reaction 2 Al(CH3)3(g) + 5 MoO2Cl2(g) → Mo(s) + 4 MoOCl2(g) + 2 AlCl(g) + 6 CO(g) + 9 H2(g) by ωB97M-V with measured sublimation enthalpies (remark: this method missed its lab check) => enthalpy of reaction at 298 K 12.35 eV
reaction Ni(dmap)2(g) + Si2H6(g) → NiSi2(s) + CH3N(CH3)CH2C(CH3)O(g) + CH3CHCH2(g) + CH3NCH2(g) + 3 H2(g) + H2O(g), dmap: 1-dimethylamino-2-propoxide by ωB97M-V with measured sublimation enthalpies and rev-vdW-DF2's formation energy of the solid (remark: this method missed its lab check) => enthalpy of reaction at 298 K -0.42 eV